{"formula": "hydroxyl-covered monoclinic HfO2(-111) with OH densities of 2.3 nm⁻² (terminal) and 2.3 nm⁻² (bridging)", "case": "Hf atom (in C12H15HfO; bonded to O and 10 C, and to O of the surface) of the adsorbed product of the step O-Hf(MeCp)2(OMe)* + H2O → O-Hf(MeCp)2(OH)* + MeOH (earlier: Hf(MeCp)2Me(OMe) binds at O-H and loses Me as CH4), adsorbed at an areal density of 0.76/nm²", "xc": "HSE06 ΔSCF on r2SCAN+rVV10 geometries", "remark": "its lab check passed, but had no case like this; the product may have lower forms; less sure for a transition metal in a compound", "Hf 4f7/2 binding energy shift relative to the substrate peak [eV]": -0.11}
{"formula": "gas-phase dissociative electron attachment e⁻ + Nb(NtBu)H3 → Nb(NtBu)H2 + H⁻", "xc": "CCSD(T)//ωB97X-D3(BJ)", "remark": "not checked against measurements; some of this molecule's thresholds have a large triples correction", "thermochemical reaction threshold ΔE(0 K) [eV]": 2.36}
{"formula": "the gas-phase reaction Rh(iPr-amd)(CO)2 + NH3 → Rh(NH2)(CO)2 + HiPr-amd", "case": "iPr-amd: N,N'-diisopropylacetamidinato", "xc": "PBE0-D3(BJ)", "remark": "not checked against measurements; the saddle lies below the separated products; the barrier from the reactants' complex may be much higher", "one-step activation enthalpy at 298 K relative to the separated reactants [kJ/mol]": 0.9, "activation entropy at 298 K and 1 bar for a single step, relative to separated reactants [J/(mol K)]": -168}
{"formula": "osmium", "sg": "P6_3/mmc", "case": "free-standing (0001) slab, 0.65 nm thick,, 3 ML, T = 300 K, I ∥ [11-20]", "xc": "RPBE on rescaled r2SCAN geometries", "remark": "not checked against measurements", "ballistic conductance per unit width at E − E_F = -0.2 eV [G₀/nm]": 10.0, "ballistic conductance per unit width at E − E_F = -0.1 eV [G₀/nm]": 11.5, "ballistic conductance per unit width at E − E_F = +0.1 eV [G₀/nm]": 12.6, "ballistic conductance per unit width at E − E_F = +0.2 eV [G₀/nm]": 12.8}
{"formula": "a-InGaZnO4 (low density, 5.53 g/cc)", "case": "O atom (bonded to 1 In and 2 Zn at 1.91 to 2.05 Å), sample 3, generated by quenching, no defect introduced", "xc": "HSE06 on r2SCAN geometries", "remark": "such values missed their lab check; a learned potential made the glass", "C_Q(¹⁷O) [MHz]": 5.22}
{"formula": "Si2N2O", "sg": "Cmc21", "case": "N on O's site next to interstitial H, charge 0, Cs symmetry", "xc": "HSE06 at r2SCAN's lattice", "bond length r(N–H) in the defect centre [Å]": 1.012}
{"formula": "gaseous AsOCl2", "case": "name: dichlorooxoarsenic", "xc": "binary-encounter-Bethe (BEB) theory on Hartree-Fock orbitals with an ωB97M-V threshold", "remark": "not checked against measurements; its ionization threshold is unsure", "total ionisation cross section σ_ion for 100 eV electrons [Å²]": 9.71, "total ionisation cross section σ_ion for 200 eV electrons [Å²]": 7.71, "total ionisation cross section σ_ion for 500 eV electrons [Å²]": 4.52, "total ionisation cross section σ_ion for 1000 eV electrons [Å²]": 2.73}
{"formula": "Al_Mo defect 1.2 Å beneath the Si-terminated hexagonal MoSi2(10-11) surface", "case": "off-site relaxation of Al", "xc": "BEEF-vdW on rescaled rev-vdW-DF2 geometries", "remark": "the same calculation in rev-vdW-DF2 missed its lab check on pure metals", "E_f(Al_Mo) with respect to solid Al and Mo [eV]": 1.62, "energy of segregation from the corresponding site 4.6 Å deep to this site (negative if favorable) [eV]": -1.32}
{"formula": "CHOH* dissociation to COH* + H* at the (0001) surface of ruthenium", "xc": "harmonic transition-state theory on optB88-vdW//rev-vdW-DF2", "remark": "the same calculation in rev-vdW-DF2 missed its lab check on barriers; the saddle is mainly another motion than the bond's breaking", "log10(k_f/s⁻¹) at 200 °C": 11.2, "log10(k_f/s⁻¹) at 300 °C": 11.6, "log10(k_f/s⁻¹) at 400 °C": 11.8, "lg(k_rev/s⁻¹) at 300 °C, site-normalised, unit coverages": 2.3}
{"formula": "the gas-phase reaction AlH2(iPr-amd) → AlH2(CH3) + CH3CH(CH3)NCNCH(CH3)CH3", "case": "iPr-amd: N,N'-diisopropylacetamidinate", "xc": "optB88-vdW//PBE0-D3(BJ)", "remark": "not checked against measurements", "ΔH_r(T = 298 K) [kJ/mol]": 252.3}
{"formula": "amorphous indium gallium zinc oxide with an atomic ratio of In:Ga:Zn = 1:3:2", "case": "O atom (bonded to 1 In and 2 Ga; 2.45 Å from the defect) at an O vacancy holding one H (charge -1; as H on metal; the missing O was bonded to 2 In and 1 Ga; nearest metals Ga at 1.8 Å, In at 1.8 Å, In at 2.0 Å, Ga at 3.2 Å and Ga at 3.2 Å)", "xc": "DFT (r2SCAN)", "remark": "not checked against measurements; a learned potential made the glass; it may ionize in a larger cell; metals trap two of the electrons, and in HSE06 such forms are almost never as stable as charge +1; without the cell's charged background, about 0.2 eV higher per unit of positive charge; with the core hole its sign may differ", "O 1s binding energy shift without final-state effects, relative to the O average in the defect-free film [eV]": 0.29, "O 1s binding energy shift in the initial-state approximation, relative to the same atom without the defect [eV]": 0.23}
{"formula": "zinc blende GeSi", "case": "gold atom occupying a silicon lattice site, ordered model, q = -1", "xc": "DFT (r2SCAN)", "remark": "rough, as its electronic state depends on the k-points; sensitive to a small gap between the defect's levels", "longitudinal force constant Φ_L(Au–Ge) for the 3 Ge atoms nearest to Au [eV/Å²]": 6.9, "spring constant along the line from gold to the 4th closest germanium atom [eV/Å²]": 6.0}
{"formula": "SbBr(NH2)⁺ + Br + 2e⁻ channel in electron ionization of gaseous SbBr2(NH2)", "xc": "PBE0-D3(BJ)//ωB97X-D3(BJ)", "remark": "not checked against measurements", "thermochemical reaction threshold ΔE(0 K) [eV]": 10.16}
{"formula": "tantalum metal", "sg": "Im-3m", "case": "free-standing (110) slab, 1.17 nm thick,, 5 atomic planes, ordered array of 6.5 N adatoms per nm² on the upper surface, at 300 K, current flow in the [001] direction", "xc": "RPBE on rescaled r2SCAN geometries", "remark": "not checked against measurements", "ballistic conductance per unit width at E − E_F = -0.2 eV [G₀/nm]": 21.6, "ballistic conductance per unit width at E − E_F = -0.1 eV [G₀/nm]": 21.4, "ballistic conductance per unit width at E − E_F = +0.1 eV [G₀/nm]": 19.0, "ballistic conductance per unit width at E − E_F = +0.2 eV [G₀/nm]": 18.4}
{"formula": "H-precovered 4H-SiC(000-1) surface with bilayer steps, bare only where the reaction needs open sites", "case": "reaction SiF4(g) → SiF3* + F* (dissociative adsorption; SiF3 goes to the C atom and F to the Si atom) at an atom of a step's edge and a top atom bonded to it (bare Si and bare C), 2.62 nm² surface cell", "xc": "r2SCAN+rVV10", "remark": "this method missed its lab check on barriers; no saddle was found", "reaction barrier referenced to the starting point of the path [eV]": 0.00}
{"formula": "gas-phase dissociative ionization e⁻ + Al(acac)3 → Al(acac)2⁺ + acac + 2 e⁻", "case": "acac: acetylacetonato", "xc": "r2SCAN-D4//ωB97X-D3(BJ)", "remark": "not checked against measurements", "thermochemical reaction threshold ΔE(0 K) [eV]": 9.05}